1. alpha-quartz SiO2 [P3221], complex formed by oxygen-site carbon and copper at an interstitial site, spin magnetic moments of 1 and 0 μB in charge states -2 and -3, respectively, metastable in charge state -3: HISS (remark: one charge is never the lowest (negative U); an unsure charge correction; such values missed their lab check) ΔE_rel at q = -2, initial geometry q = -3 1.69 eV, electron–phonon coupling strength (Huang–Rhys factor) in charge state -2, from the geometry of charge state -3 85, effective vibrational quantum ħΩ at charge -2 along the generalized coordinate Q between charge states -2 and -3 16 meV, ΔE_rel at q = -3, initial geometry q = -2 2.04 eV, electron–phonon coupling strength (Huang–Rhys factor) in charge state -3, from the geometry of charge state -2 78, effective vibrational quantum ħΩ at charge -3 along the generalized coordinate Q between charge states -2 and -3 23 meV
2. wurtzite AlN [P63mc], Sr on Al's site, net spin 2 μB at charge +1 and 1 μB at charge 0: DD-r2SCAN (remark: such values missed their lab check) ΔE_rel at q = +1, initial geometry q = 0 0.84 eV, electron–phonon coupling strength (Huang–Rhys factor) in charge state +1, from the geometry of charge state 0 19, effective vibrational quantum ħΩ at charge +1 along the generalized coordinate Q between charge states +1 and 0 37 meV, ΔE_rel at q = 0, initial geometry q = +1 0.86 eV, electron–phonon coupling strength (Huang–Rhys factor) in charge state 0, from the geometry of charge state +1 18, effective vibrational quantum ħΩ at charge 0 along the generalized coordinate Q between charge states +1 and 0 40 meV
3. diamond cubic Si [Fd-3m], Au on Si's site next to B on Si's site, net spin 2 μB at charge 0 and 3 μB at charge -1: DFT-HSE06 (remark: the spin is unsure; the pair isn't bound at some charges; such values missed their lab check) ΔE_rel at q = 0, initial geometry q = -1 0.09 eV, electron–phonon coupling strength (Huang–Rhys factor) in charge state 0, from the geometry of charge state -1 4.6, effective vibrational quantum ħΩ at charge 0 along the generalized coordinate Q between charge states 0 and -1 20 meV, ΔE_rel at q = -1, initial geometry q = 0 0.10 eV, electron–phonon coupling strength (Huang–Rhys factor) in charge state -1, from the geometry of charge state 0 4.6, effective vibrational quantum ħΩ at charge -1 along the generalized coordinate Q between charge states 0 and -1 21 meV
4. zinc-blende InP [F-43m], In on P's site, net spin 2 μB at charge +2 and 3 μB at charge +1: DFT-HSE06 (remark: the spin is unsure; such values missed their lab check) ΔE_rel at q = +2, initial geometry q = +1 0.26 eV, electron–phonon coupling strength (Huang–Rhys factor) in charge state +2, from the geometry of charge state +1 26, effective vibrational quantum ħΩ at charge +2 along the generalized coordinate Q between charge states +2 and +1 9 meV, ΔE_rel at q = +1, initial geometry q = +2 0.47 eV, electron–phonon coupling strength (Huang–Rhys factor) in charge state +1, from the geometry of charge state +2 29, effective vibrational quantum ħΩ at charge +1 along the generalized coordinate Q between charge states +2 and +1 16 meV
5. monoclinic HfO2 [P21/c], Ta on Hf's site next to interstitial H, net spin 1 μB at charge +1 and 0 μB at charge 0, in a metastable form at charge +1: DFT-HSE06 (remark: one charge is never the lowest (negative U); a lower electronic state was found; such values missed their lab check) ΔE_rel at q = +1, initial geometry q = 0 2.20 eV, ΔE_rel at q = 0, initial geometry q = +1 3.21 eV
6. MgO [Fm-3m], Pb on Mg's site, net spin 0 μB at charge +2 and 1 μB at charge +1: HISS (remark: such values missed their lab check) ΔE_rel at q = +2, initial geometry q = +1 1.55 eV, electron–phonon coupling strength (Huang–Rhys factor) in charge state +2, from the geometry of charge state +1 18, effective vibrational quantum ħΩ at charge +2 along the generalized coordinate Q between charge states +2 and +1 83 meV, ΔE_rel at q = +1, initial geometry q = +2 1.66 eV, electron–phonon coupling strength (Huang–Rhys factor) in charge state +1, from the geometry of charge state +2 20, effective vibrational quantum ħΩ at charge +1 along the generalized coordinate Q between charge states +2 and +1 82 meV
7. cubic In2O3, complex formed by oxygen-site nitrogen and an oxygen vacancy, spin magnetic moments of 1 and 0 μB in charge states +2 and +1, respectively, metastable in charge state +2: DD-r2SCAN (remark: one charge is never the lowest (negative U); such values missed their lab check) ΔE_rel at q = +2, initial geometry q = +1 0.96 eV, electron–phonon coupling strength (Huang–Rhys factor) in charge state +2, from the geometry of charge state +1 37, effective vibrational quantum ħΩ at charge +2 along the generalized coordinate Q between charge states +2 and +1 22 meV, ΔE_rel at q = +1, initial geometry q = +2 1.23 eV, electron–phonon coupling strength (Huang–Rhys factor) in charge state +1, from the geometry of charge state +2 35, effective vibrational quantum ħΩ at charge +1 along the generalized coordinate Q between charge states +2 and +1 31 meV
8. diamond (C), sodium at a substitutional site, overall spin moment 2 μB when the defect charge is -1, 1 μB when it is -2: HISS (remark: the spin is unsure; such values missed their lab check) ΔE_rel at q = -1, initial geometry q = -2 0.17 eV, electron–phonon coupling strength (Huang–Rhys factor) in charge state -1, from the geometry of charge state -2 4.1, effective vibrational quantum ħΩ at charge -1 along the generalized coordinate Q between charge states -1 and -2 40 meV, ΔE_rel at q = -2, initial geometry q = -1 0.16 eV, electron–phonon coupling strength (Huang–Rhys factor) in charge state -2, from the geometry of charge state -1 4.3, effective vibrational quantum ħΩ at charge -2 along the generalized coordinate Q between charge states -1 and -2 38 meV
9. rutile GeO2 [P42/mnm], vacancy of O, net spin 0 μB at charge +2 and 1 μB at charge +1: DFT-r2SCAN (remark: one charge is never the lowest (negative U); from an extrapolated curve; such values missed their lab check) ΔE_rel at q = +1, initial geometry q = +2 1.12 eV, electron–phonon coupling strength (Huang–Rhys factor) in charge state +1, from the geometry of charge state +2 24
10. cubic Y2O3, yttrium-site silicon, 6-coordinate Y site, mean Y–O bond length 2.28 Å, spin-only moments 1 μB (charge 0) and 0 μB (charge -1), charge -1 in a higher-lying local minimum: DFT-r2SCAN (remark: one charge is never the lowest (negative U); a lower electronic state was found; one charge would lose its carrier to a band; such values missed their lab check) ΔE_rel at q = 0, initial geometry q = -1 0.80 eV, electron–phonon coupling strength (Huang–Rhys factor) in charge state 0, from the geometry of charge state -1 22, effective vibrational quantum ħΩ at charge 0 along the generalized coordinate Q between charge states 0 and -1 28 meV, ΔE_rel at q = -1, initial geometry q = 0 0.54 eV, electron–phonon coupling strength (Huang–Rhys factor) in charge state -1, from the geometry of charge state 0 14, effective vibrational quantum ħΩ at charge -1 along the generalized coordinate Q between charge states 0 and -1 25 meV
11. 3C-SiC, silicon-site tungsten, overall spin moment 0 μB when the defect charge is +2, 1 μB when it is +1: DFT-HSE06 (remark: such values missed their lab check) ΔE_rel at q = +2, initial geometry q = +1 0.33 eV, electron–phonon coupling strength (Huang–Rhys factor) in charge state +2, from the geometry of charge state +1 3.8, effective vibrational quantum ħΩ at charge +2 along the generalized coordinate Q between charge states +2 and +1 78 meV, ΔE_rel at q = +1, initial geometry q = +2 0.32 eV, electron–phonon coupling strength (Huang–Rhys factor) in charge state +1, from the geometry of charge state +2 3.8, effective vibrational quantum ħΩ at charge +1 along the generalized coordinate Q between charge states +2 and +1 77 meV
12. wurtzite GaN [P63mc], complex formed by gallium-site calcium and a gallium vacancy, overall spin moment 0 μB when the defect charge is 0, 1 μB when it is -1: DFT-r2SCAN (remark: a lower electronic state was found; such values missed their lab check) ΔE_rel at q = 0, initial geometry q = -1 0.75 eV, electron–phonon coupling strength (Huang–Rhys factor) in charge state 0, from the geometry of charge state -1 17, effective vibrational quantum ħΩ at charge 0 along the generalized coordinate Q between charge states 0 and -1 38 meV, ΔE_rel at q = -1, initial geometry q = 0 0.89 eV, electron–phonon coupling strength (Huang–Rhys factor) in charge state -1, from the geometry of charge state 0 22, effective vibrational quantum ħΩ at charge -1 along the generalized coordinate Q between charge states 0 and -1 37 meV